Relaxed structures from a DFT study of Ca on Zn's site in Zn4SeS3 (P-43m)

They can include metastable forms and reference structures, such as a clean host or a free molecule. Learned potentials proposed many of the starting structures, and made any amorphous part.

A periodic cell (CaS18Se6Zn23), relaxed in r2SCAN:
48
Lattice="-5.4591 -5.4591 5.4591 -5.4591 5.4591 5.4591 -5.4591 0 -10.9182" pbc="T T T"
Zn -6.919 1.406 -6.83
S -8.033 -2.542 -5.653
Se -5.421 0.033 -5.492
S -8.218 2.731 -5.435
Zn -6.807 -1.342 -4.077
Zn -9.518 1.382 -4.061
Ca -9.445 -4.009 -4
S -2.741 -0.024 -2.76
S -10.889 2.732 -2.763
S -5.476 -2.722 -2.723
S -8.185 -0.008 -2.728
S -5.415 2.677 -2.724
S -11.101 -2.551 -2.577
Zn -12.271 1.41 -1.451
Zn -4.056 -1.406 -1.406
Zn -6.855 1.388 -1.4
Zn -6.806 -4.076 -1.345
Zn -9.536 -1.341 -1.35
Zn -9.509 3.981 -1.342
S -8.18 -2.717 -0.018
Se -10.938 0.033 0.046
Se -5.456 -0.014 -0.013
S -8.181 2.668 0.044
Zn -9.483 -4.062 1.377
Zn -12.262 -1.476 1.407
Zn -6.867 -1.386 1.39
Zn -4.059 1.409 1.354
Zn -6.857 4.032 1.405
Zn -9.524 1.392 1.45
S -5.481 -2.709 2.724
S -8.191 -0.013 2.742
S -2.723 0.037 2.675
S -5.455 2.69 2.707
S -13.47 -0.201 2.908
Zn -6.896 -4.057 4.016
Zn -4.069 -1.331 3.983
Zn -4.065 4.025 4.027
Zn -9.522 -1.406 4.056
Zn -6.863 1.397 4.058
Se -5.572 5.356 5.343
S -8.185 -2.719 5.442
Se -5.467 -0.002 5.45
Se -10.89 -0.028 5.5
S -8.216 2.701 5.452
Zn -6.891 4.024 6.847
Zn -6.929 -1.336 6.853
Zn -9.542 1.417 6.88
S -8.225 0.038 8.206

A periodic cell (CaS18Se6Zn23, charge +2), relaxed in r2SCAN with forces of up to 0.10 eV/Å left:
48
Lattice="-5.4591 -5.4591 5.4591 -5.4591 5.4591 5.4591 -5.4591 0 -10.9182" pbc="T T T"
Zn -6.924 -1.307 -9.438
Zn -7.092 1.168 -6.839
S -8.005 -2.62 -5.653
Se -5.324 0.092 -5.606
S -8.21 2.678 -5.474
Se -11.039 -4.792 -4.79
Zn -6.636 -1.33 -4.275
Zn -9.584 1.353 -4.088
S -11.499 -3.202 -3.225
Ca -8.834 -3.222 -3.213
S -8.137 -0.062 -2.853
S -5.442 2.657 -2.816
S -10.874 2.772 -2.819
S -13.664 0.019 -2.709
S -2.691 -0.037 -2.685
Zn -12.22 1.43 -1.51
Zn -4.066 -1.419 -1.398
Zn -6.829 1.406 -1.447
Zn -9.443 3.989 -1.438
Zn -9.033 -0.945 -0.968
S -8.114 -2.807 -0.068
Se -5.522 -0.054 -0.04
Se -10.928 0.002 -0.034
S -8.165 2.68 -0.006
Zn -12.259 -1.493 1.334
Zn -9.44 -4.096 1.42
Zn -6.823 -1.436 1.443
Zn -9.514 1.411 1.405
Zn -4.187 1.371 1.364
Zn -6.876 4.045 1.394
S -2.981 -0.092 2.729
S -8.201 -0.015 2.7
S -10.938 2.726 2.695
S -5.526 -2.825 2.763
S -13.426 -0.19 2.808
S -5.519 2.716 2.765
Zn -3.834 3.8 3.803
Zn -9.617 -1.377 3.93
Zn -4.181 -1.5 4.088
Zn -12.101 1.234 4.104
Zn -6.901 1.361 4.095
Zn -6.958 -4.026 4.156
S -8.438 -2.735 5.356
Se -5.529 -0.065 5.485
S -8.148 2.779 5.475
Se -10.818 -0.057 5.551
Zn -7.157 -1.36 6.661
Zn -9.501 1.467 6.863

A periodic cell (CaS18Se6Zn23, charge -2), relaxed in r2SCAN:
48
Lattice="-5.4591 -5.4591 5.4591 -5.4591 5.4591 5.4591 -5.4591 0 -10.9182" pbc="T T T"
Zn -6.881 -1.403 -9.476
Zn -6.864 1.362 -6.75
S -8.006 -2.581 -5.729
S -8.194 2.776 -5.454
Se -10.884 0.015 -5.425
Se -5.53 -0.065 -5.349
Zn -4.08 1.336 -4.056
Ca -9.411 -3.998 -3.983
Zn -9.503 1.502 -4.048
Zn -7.202 -1.743 -3.67
S -2.708 0.002 -2.708
S -8.16 0.233 -2.71
S -10.899 2.773 -2.728
S -11.177 -2.587 -2.59
Zn -7.268 -3.619 -1.813
Zn -9.087 -1.784 -1.811
Zn -3.983 -1.396 -1.361
Zn -12.191 1.341 -1.411
Zn -6.825 1.512 -1.362
Zn -9.542 4.031 -1.256
Se -10.802 -0.076 -0.063
Se -5.454 -0.008 -0.002
S -8.152 2.716 0.105
S -8.176 -2.72 0.211
Zn -12.189 -1.42 1.377
Zn -9.501 1.317 1.394
Zn -4.067 1.429 1.357
Zn -6.799 4.129 1.387
Zn -6.842 -1.367 1.473
S -2.731 0.075 2.691
S -5.446 2.728 2.718
S -10.829 -2.738 2.762
S -5.437 -2.7 2.765
S -8.142 0.017 2.802
S -10.706 2.721 2.752
S -13.481 -0.282 2.907
Zn -6.883 -4.021 4.041
Zn -4.036 -1.322 4.007
Zn -9.566 -1.314 4.109
Zn -6.831 1.427 4.098
S -8.2 -2.685 5.444
Se -10.994 0.105 5.406
Se -5.578 5.358 5.351
S -8.176 2.71 5.518
Zn -9.591 1.377 6.839
Zn -6.938 -1.327 6.864
S -8.229 0.061 8.194
Zn -9.5 -1.404 9.489

A periodic cell (CaS18Se6Zn23, charge -1, atomic moments summing to 0.4 μB), relaxed in r2SCAN:
48
Lattice="-5.4591 -5.4591 5.4591 -5.4591 5.4591 5.4591 -5.4591 0 -10.9182" pbc="T T T"
Zn -6.85 -1.393 -9.519
Zn -6.919 1.362 -6.805
S -8 -2.547 -5.711
S -8.218 2.731 -5.455
Se -10.904 0 -5.447
Se -5.439 0 -5.437
Zn -6.877 -1.423 -3.993
Zn -9.502 1.428 -4.048
Ca -9.314 -3.888 -3.845
S -10.899 2.732 -2.752
S -2.704 -0.011 -2.721
S -8.168 0.072 -2.724
S -5.381 2.686 -2.702
S -11.207 -2.555 -2.575
Zn -6.982 -3.931 -1.504
Zn -9.415 -1.501 -1.482
Zn -4.014 -1.392 -1.378
Zn -12.244 1.364 -1.443
Zn -6.865 1.454 -1.393
Zn -9.524 3.965 -1.32
Se -10.869 -0.035 -0.011
Se -5.467 0 -0.012
S -8.17 -2.703 0.114
S -8.177 2.686 0.084
Zn -9.481 -4.086 1.419
Zn -12.225 -1.506 1.375
Zn -9.522 1.361 1.434
Zn -4.076 1.425 1.355
Zn -6.835 4.08 1.386
Zn -6.852 -1.36 1.451
S -5.465 -2.71 2.746
S -2.738 0.047 2.669
S -5.453 2.73 2.718
S -10.836 2.756 2.739
S -8.171 0.02 2.781
S -13.457 -0.319 2.901
Zn -4.059 -1.335 3.986
Zn -6.866 -4.055 4.06
Zn -9.54 -1.357 4.078
Zn -6.837 1.421 4.085
Zn -4.077 4.065 4.06
S -8.203 -2.702 5.439
Se -10.961 0.061 5.431
Se -5.494 5.44 5.432
S -8.18 2.723 5.488
Zn -6.959 -1.318 6.848
Zn -9.568 1.415 6.848
S -8.252 0.057 8.197

A periodic cell (CaS36Se12Zn47), relaxed in r2SCAN:
96
Lattice="5.4591 10.9182 5.4591 5.4591 5.4591 -10.9182 -5.4591 10.9182 -5.4591" pbc="T T T"
S 2.896 16.171 -13.479
Zn 4.06 12.294 -12.312
Zn 1.394 14.899 -12.262
Zn 4.108 17.75 -12.267
Zn 4.04 23.241 -12.334
Se 0.003 10.927 -10.924
Se 5.461 10.905 -10.914
S 2.752 13.608 -10.886
Se 0.009 16.395 -10.937
Se 5.494 16.368 -10.878
S 2.721 19.109 -10.937
Se 5.446 21.849 -10.929
Zn 3.981 9.578 -9.526
Zn 1.405 12.315 -9.515
Zn 6.86 12.314 -9.515
Zn -1.388 14.994 -9.531
Zn 4.062 14.973 -9.516
Zn 1.405 17.784 -9.515
Zn 6.869 17.79 -9.505
Zn 4.049 20.441 -9.533
Zn 6.851 23.239 -9.523
S -0.001 8.203 -8.189
S -2.735 10.926 -8.185
S 8.179 10.902 -8.194
S 2.695 10.956 -8.16
S 5.455 13.639 -8.186
S 0.042 13.678 -8.227
S 2.746 16.393 -8.195
S 8.175 16.373 -8.2
S 5.454 19.121 -8.198
S 2.73 21.844 -8.193
S 5.451 24.563 -8.19
S 5.249 8.369 -8.018
Zn -1.341 12.33 -6.93
Zn 1.415 14.996 -6.866
Zn 6.848 14.975 -6.866
Zn 4.068 17.793 -6.86
Zn 9.491 17.782 -6.884
Zn 6.849 20.441 -6.871
Zn 1.401 20.458 -6.856
Zn 4.049 23.241 -6.856
Zn 3.981 6.866 -6.806
Zn 1.384 9.534 -6.846
Zn 6.82 9.58 -6.801
Zn 4.047 12.339 -6.84
S -2.563 13.828 -5.669
S 2.727 2.744 -5.457
S 8.161 13.633 -5.462
Se 0.044 16.428 -5.483
Se 5.464 16.386 -5.463
S 2.748 19.135 -5.467
S 8.175 19.114 -5.467
S 2.687 8.214 -5.42
Se -0.019 10.936 -5.446
Se 5.432 10.965 -5.408
S 2.722 13.67 -5.445
Zn 1.393 6.857 -4.058
Zn -1.346 9.44 -4.062
Zn -1.35 15.04 -4.096
Zn 4.061 15 -4.054
Zn 9.491 14.953 -4.065
Zn 1.43 17.802 -4.072
Zn 6.857 17.787 -4.055
Zn 4.065 20.461 -4.057
Zn 4.042 9.531 -4.045
Zn 1.401 12.324 -4.05
Zn 6.845 12.342 -4.027
Ca -3.98 12.408 -3.98
S 2.749 5.498 -2.768
S -0.007 19.093 -2.754
S 0.027 8.147 -2.704
S 5.468 8.21 -2.735
S 2.718 10.931 -2.709
S -0.024 13.651 -2.737
S 5.447 13.673 -2.709
S 2.719 16.384 -2.729
S 8.184 16.381 -2.735
Zn 1.388 4.12 -1.478
Zn 4.067 6.876 -1.416
Zn 1.395 9.513 -1.393
Zn 4.055 12.331 -1.388
Zn 1.38 14.98 -1.409
Zn 6.854 14.999 -1.39
Zn 4.053 17.782 -1.414
Zn 1.395 20.411 -1.426
S 2.728 8.178 -0.002
Se 5.453 10.927 0.009
S 2.715 13.66 -0.004
Se 5.443 16.387 0.002
S 2.726 19.102 -0.005
Zn 4.048 9.514 1.39
Zn 6.863 12.328 1.403
Zn 4.044 14.98 1.39
S 5.447 13.655 2.719
S 2.724 16.383 2.724
Se 5.368 10.832 5.367

A periodic cell (CaS18Se6Zn23), relaxed in HSE06 with forces of up to 0.13 eV/Å left:
48
Lattice="-5.4591 -5.4591 5.4591 -5.4591 5.4591 5.4591 -5.4591 0 -10.9182" pbc="T T T"
Zn -6.916 1.408 -6.833
S -8.041 -2.548 -5.637
Se -5.421 0.038 -5.506
S -8.214 2.732 -5.434
Zn -6.799 -1.334 -4.083
Zn -9.521 1.385 -4.065
Ca -9.452 -4.016 -4.005
S -2.74 -0.021 -2.76
S -10.89 2.735 -2.761
S -5.482 -2.724 -2.722
S -8.193 -0.012 -2.737
S -5.412 2.673 -2.725
S -11.087 -2.558 -2.588
Zn -4.06 -1.402 -1.406
Zn -12.273 1.412 -1.447
Zn -6.856 1.382 -1.404
Zn -6.805 -4.081 -1.341
Zn -9.542 -1.335 -1.345
Zn -9.508 3.981 -1.342
S -8.182 -2.717 -0.021
Se -10.95 0.038 0.048
Se -5.455 -0.01 -0.011
S -8.179 2.666 0.043
Zn -9.486 -4.067 1.371
Zn -12.263 -1.475 1.408
Zn -6.868 -1.383 1.389
Zn -9.53 1.391 1.447
Zn -4.057 1.409 1.354
Zn -6.854 4.036 1.402
S -5.483 -2.71 2.724
S -8.192 -0.009 2.743
S -2.719 0.035 2.675
S -5.457 2.689 2.708
S -13.483 -0.19 2.897
Zn -6.889 -4.063 4.021
Zn -4.069 -1.334 3.986
Zn -4.069 4.025 4.031
Zn -9.524 -1.405 4.058
Zn -6.857 1.393 4.066
S -8.181 -2.722 5.44
Se -5.56 5.363 5.352
Se -10.885 -0.022 5.505
Se -5.46 -0.011 5.459
S -8.219 2.701 5.451
Zn -6.886 4.027 6.842
Zn -6.927 -1.338 6.853
Zn -9.539 1.415 6.884
S -8.222 0.036 8.214

A periodic cell (CaS18Se6Zn23, charge +2), relaxed in HSE06:
48
Lattice="-5.4591 -5.4591 5.4591 -5.4591 5.4591 5.4591 -5.4591 0 -10.9182" pbc="T T T"
Zn -6.92 -1.308 -9.44
Zn -7.084 1.175 -6.85
S -8.02 -2.624 -5.631
Se -5.319 0.095 -5.614
S -8.211 2.673 -5.473
Se -11.027 -4.792 -4.787
Zn -6.63 -1.327 -4.277
Zn -9.593 1.349 -4.091
S -11.473 -3.216 -3.246
Ca -8.824 -3.214 -3.21
S -8.141 -0.066 -2.858
S -5.479 -2.73 -2.763
S -5.442 2.66 -2.817
S -10.876 2.773 -2.815
S -13.653 0.018 -2.705
S -2.697 -0.032 -2.692
Zn -12.227 1.439 -1.497
Zn -4.065 -1.417 -1.397
Zn -6.822 1.403 -1.449
Zn -9.437 3.995 -1.446
Zn -9.037 -0.936 -0.958
S -8.113 -2.809 -0.081
Se -5.528 -0.062 -0.036
Se -10.934 0.012 -0.027
S -8.167 2.675 -0.012
Zn -12.265 -1.488 1.332
Zn -9.439 -4.09 1.411
Zn -6.829 -1.445 1.447
Zn -9.517 1.412 1.408
Zn -4.2 1.37 1.37
Zn -6.883 4.047 1.386
S -2.976 -0.086 2.724
S -8.201 -0.015 2.7
S -5.531 -2.831 2.766
S -13.436 -0.169 2.794
S -5.531 2.72 2.769
Zn -3.842 3.807 3.81
Zn -9.611 -1.382 3.934
Zn -4.178 -1.503 4.085
Zn -12.099 1.232 4.103
Zn -6.906 1.36 4.1
Zn -6.953 -4.041 4.159
S -8.433 -2.748 5.363
Se -5.53 -0.069 5.476
S -8.153 2.779 5.482
Se -10.811 -0.061 5.554
Zn -7.149 -1.365 6.659
Zn -9.496 1.464 6.876

A periodic cell (CaS18Se6Zn23, charge -2), relaxed in HSE06:
48
Lattice="-5.4591 -5.4591 5.4591 -5.4591 5.4591 5.4591 -5.4591 0 -10.9182" pbc="T T T"
Zn -6.876 -1.403 -9.472
Zn -6.853 1.353 -6.743
S -8.015 -2.59 -5.715
S -8.19 2.777 -5.461
Se -10.89 0.026 -5.428
Se -5.549 -0.087 -5.331
Zn -4.095 1.328 -4.054
Zn -9.506 1.508 -4.051
Ca -9.405 -3.994 -3.976
Zn -7.198 -1.745 -3.665
S -2.705 0.002 -2.714
S -8.161 0.232 -2.711
S -10.902 2.772 -2.715
S -11.165 -2.6 -2.597
Zn -7.253 -3.632 -1.793
Zn -9.092 -1.777 -1.797
Zn -3.982 -1.39 -1.358
Zn -12.19 1.333 -1.399
Zn -6.823 1.517 -1.365
Zn -9.544 4.039 -1.25
Se -10.782 -0.097 -0.082
Se -5.452 0.002 -0.002
S -8.152 2.72 0.101
S -8.185 -2.726 0.214
Zn -12.185 -1.415 1.368
Zn -9.505 1.315 1.381
Zn -4.057 1.427 1.363
Zn -6.798 4.13 1.379
Zn -6.841 -1.367 1.462
S -2.725 0.068 2.702
S -5.445 2.729 2.712
S -10.828 -2.725 2.763
S -5.439 -2.7 2.759
S -8.146 0.017 2.795
S -10.702 2.721 2.753
S -13.488 -0.275 2.897
Zn -6.886 -4.019 4.038
Zn -4.041 -1.326 4.013
Zn -9.568 -1.302 4.118
Zn -6.836 1.434 4.091
S -8.201 -2.683 5.444
Se -11.019 0.122 5.387
Se -5.573 5.366 5.354
S -8.177 2.712 5.522
Zn -9.597 1.371 6.834
Zn -6.928 -1.331 6.862
S -8.223 0.061 8.191
Zn -9.501 -1.402 9.483

A periodic cell (CaS18Se6Zn23, charge -1, net moment 1 μB), relaxed in HSE06:
48
Lattice="-5.4591 -5.4591 5.4591 -5.4591 5.4591 5.4591 -5.4591 0 -10.9182" pbc="T T T"
Zn -6.854 -1.393 -9.515
Zn -6.914 1.369 -6.807
S -8.008 -2.564 -5.688
S -8.22 2.735 -5.458
Se -10.908 0.008 -5.445
Se -5.442 -0.001 -5.444
Zn -6.873 -1.426 -3.99
Zn -9.507 1.431 -4.045
Ca -9.322 -3.905 -3.856
S -2.697 -0.012 -2.713
S -8.166 0.07 -2.725
S -10.91 2.73 -2.744
S -11.179 -2.565 -2.586
Zn -7.009 -3.909 -1.521
Zn -9.397 -1.508 -1.481
Zn -4.016 -1.393 -1.377
Zn -12.251 1.352 -1.437
Zn -6.852 1.446 -1.391
Zn -9.525 3.961 -1.318
Se -10.858 -0.04 -0.021
Se -5.46 -0.002 -0.002
S -8.174 -2.704 0.129
S -8.163 2.686 0.082
Zn -9.486 -4.096 1.424
Zn -12.226 -1.495 1.365
Zn -9.519 1.359 1.428
Zn -4.066 1.426 1.364
Zn -6.824 4.092 1.383
Zn -6.849 -1.361 1.459
S -10.847 -2.769 2.75
S -2.735 0.041 2.68
S -5.451 2.732 2.717
S -10.834 2.752 2.738
S -5.459 -2.708 2.752
S -8.175 0.019 2.784
S -13.473 -0.308 2.889
Zn -4.056 -1.338 4.003
Zn -6.861 -4.048 4.066
Zn -9.559 -1.349 4.081
Zn -6.841 1.427 4.082
S -8.212 -2.699 5.434
Se -10.977 0.083 5.415
Se -5.493 5.439 5.431
S -8.184 2.725 5.49
Zn -6.953 -1.33 6.843
Zn -9.574 1.413 6.846
S -8.247 0.052 8.187
Zn -9.531 -1.39 9.512

A periodic cell (CaS18Se6Zn23, charge +2), relaxed in DD-RSH-CAM with forces of up to 0.13 eV/Å left:
48
Lattice="-5.4591 -5.4591 5.4591 -5.4591 5.4591 5.4591 -5.4591 0 -10.9182" pbc="T T T"
Zn -6.908 -1.298 -9.449
Zn -7.088 1.174 -6.851
S -8.023 -2.628 -5.62
Se -5.308 0.109 -5.627
S -8.218 2.674 -5.471
Se -10.995 -4.774 -4.767
Zn -6.619 -1.318 -4.29
Zn -9.594 1.345 -4.091
S -11.46 -3.209 -3.242
Ca -8.817 -3.196 -3.191
S -8.144 -0.08 -2.869
S -5.493 -2.728 -2.763
S -5.444 2.659 -2.824
S -10.875 2.778 -2.82
S -13.656 0.022 -2.696
S -2.694 -0.039 -2.688
Zn -12.228 1.445 -1.498
Zn -6.826 1.397 -1.463
Zn -9.434 3.998 -1.452
Zn -4.072 -1.42 -1.398
Zn -9.031 -0.925 -0.948
S -8.114 -2.819 -0.094
Se -5.539 -0.065 -0.038
Se -10.941 0.014 -0.031
S -8.17 2.668 -0.019
Zn -12.269 -1.485 1.325
Zn -9.429 -4.091 1.413
Zn -6.833 -1.46 1.444
Zn -9.527 1.415 1.409
Zn -4.213 1.371 1.372
Zn -6.886 4.041 1.382
S -2.98 -0.09 2.716
S -8.203 -0.017 2.691
S -5.535 -2.842 2.767
S -13.438 -0.157 2.785
S -5.539 2.724 2.778
Zn -3.868 3.833 3.838
Zn -9.611 -1.385 3.931
Zn -4.181 -1.511 4.087
Zn -12.088 1.22 4.111
Zn -6.909 1.353 4.099
Zn -6.941 -4.059 4.171
S -8.433 -2.761 5.362
Se -5.531 -0.073 5.477
S -8.146 2.785 5.479
Se -10.797 -0.07 5.566
Zn -7.156 -1.363 6.658
Zn -9.486 1.471 6.878

A periodic cell (CaS18Se6Zn23), relaxed in DD-RSH-CAM:
48
Lattice="-5.4591 -5.4591 5.4591 -5.4591 5.4591 5.4591 -5.4591 0 -10.9182" pbc="T T T"
Zn -6.916 1.404 -6.833
S -8.043 -2.55 -5.637
Se -5.42 0.037 -5.503
S -8.215 2.731 -5.435
Zn -6.801 -1.333 -4.081
Zn -9.521 1.381 -4.065
Ca -9.445 -4.01 -3.999
S -2.74 -0.024 -2.761
S -10.891 2.734 -2.763
S -5.482 -2.72 -2.723
S -8.19 -0.01 -2.733
S -5.413 2.674 -2.724
S -11.086 -2.56 -2.589
Zn -4.059 -1.403 -1.405
Zn -12.272 1.409 -1.446
Zn -6.856 1.384 -1.402
Zn -6.803 -4.077 -1.341
Zn -9.54 -1.334 -1.346
Zn -9.51 3.98 -1.343
S -8.181 -2.714 -0.021
Se -10.946 0.037 0.049
Se -5.456 -0.012 -0.012
S -8.179 2.667 0.043
Zn -9.483 -4.065 1.372
Zn -12.263 -1.477 1.406
Zn -6.869 -1.383 1.389
Zn -4.059 1.408 1.352
Zn -6.853 4.033 1.403
Zn -9.53 1.393 1.45
S -5.484 -2.71 2.724
S -8.193 -0.01 2.743
S -2.721 0.035 2.674
S -5.456 2.689 2.71
S -13.48 -0.188 2.899
Zn -6.892 -4.062 4.019
Zn -4.071 -1.333 3.985
Zn -4.066 4.024 4.03
Zn -9.525 -1.406 4.058
Zn -6.859 1.393 4.064
Se -5.563 5.362 5.349
S -8.181 -2.721 5.44
Se -10.887 -0.025 5.503
Se -5.463 -0.007 5.456
S -8.217 2.701 5.451
Zn -6.887 4.026 6.844
Zn -6.928 -1.337 6.851
Zn -9.54 1.416 6.882
S -8.223 0.037 8.213

A periodic cell (CaS18Se6Zn23, charge -1, net moment 1 μB), relaxed in DD-RSH-CAM:
48
Lattice="-5.4591 -5.4591 5.4591 -5.4591 5.4591 5.4591 -5.4591 0 -10.9182" pbc="T T T"
Zn -6.854 -1.391 -9.511
Zn -6.913 1.364 -6.807
S -8.012 -2.573 -5.683
S -8.219 2.736 -5.461
Se -10.906 0.006 -5.444
Se -5.449 -0.008 -5.439
Zn -6.879 -1.433 -3.98
Zn -9.508 1.433 -4.045
Ca -9.325 -3.906 -3.862
S -2.692 -0.013 -2.708
S -8.167 0.076 -2.724
S -10.913 2.732 -2.742
S -11.171 -2.573 -2.592
Zn -7.008 -3.905 -1.521
Zn -9.391 -1.509 -1.483
Zn -4.015 -1.393 -1.374
Zn -12.25 1.346 -1.437
Zn -6.852 1.451 -1.391
Zn -9.526 3.961 -1.316
Se -10.853 -0.047 -0.027
Se -5.461 -0.001 -0.005
S -8.176 -2.706 0.133
S -8.163 2.687 0.086
Zn -9.487 -4.103 1.425
Zn -12.225 -1.495 1.362
Zn -9.519 1.353 1.426
Zn -4.068 1.428 1.362
Zn -6.822 4.095 1.382
Zn -6.848 -1.358 1.457
S -10.844 -2.768 2.749
S -2.738 0.042 2.679
S -10.828 2.748 2.739
S -5.451 2.736 2.717
S -5.46 -2.707 2.751
S -8.172 0.02 2.787
S -13.48 -0.299 2.882
Zn -4.056 -1.34 4.004
Zn -6.86 -4.044 4.068
Zn -9.562 -1.345 4.08
Zn -6.838 1.429 4.084
S -8.214 -2.697 5.432
Se -10.983 0.09 5.409
Se -5.491 5.442 5.434
S -8.18 2.726 5.492
Zn -6.951 -1.331 6.842
Zn -9.576 1.415 6.842
S -8.249 0.053 8.183
Zn -9.529 -1.389 9.512

A periodic cell (CaS18Se6Zn23, charge -2), relaxed in DD-RSH-CAM:
48
Lattice="-5.4591 -5.4591 5.4591 -5.4591 5.4591 5.4591 -5.4591 0 -10.9182" pbc="T T T"
Zn -6.873 -1.391 -9.475
Zn -6.868 1.343 -6.736
S -8.011 -2.611 -5.727
S -8.2 2.783 -5.469
Se -10.883 0.025 -5.427
Se -5.555 -0.098 -5.322
Zn -9.504 1.513 -4.05
Ca -9.398 -3.987 -3.965
Zn -4.099 1.319 -4.042
Zn -7.179 -1.73 -3.678
S -2.705 0.006 -2.702
S -8.159 0.239 -2.712
S -10.907 2.776 -2.724
S -11.181 -2.613 -2.596
Zn -7.226 -3.66 -1.762
Zn -9.115 -1.752 -1.766
Zn -3.977 -1.4 -1.359
Zn -12.188 1.319 -1.421
Zn -6.825 1.524 -1.368
Zn -9.548 4.022 -1.25
Se -10.775 -0.109 -0.094
Se -5.457 -0.007 -0.012
S -8.148 2.723 0.106
S -8.191 -2.733 0.224
Zn -12.186 -1.432 1.361
Zn -9.495 1.305 1.376
Zn -4.062 1.425 1.355
Zn -6.803 4.142 1.381
Zn -6.841 -1.371 1.464
S -2.733 0.07 2.697
S -10.693 2.711 2.746
S -5.443 2.739 2.703
S -10.825 -2.723 2.766
S -5.438 -2.7 2.766
S -8.135 0.022 2.798
S -13.496 -0.293 2.889
Zn -6.883 -4.014 4.048
Zn -4.036 -1.33 4.015
Zn -9.568 -1.289 4.11
Zn -6.827 1.444 4.09
S -8.211 -2.675 5.441
Se -11.028 0.138 5.377
Se -5.555 5.392 5.377
S -8.171 2.712 5.526
Zn -9.603 1.383 6.829
Zn -6.929 -1.332 6.859
S -8.235 0.059 8.177
Zn -9.51 -1.388 9.485
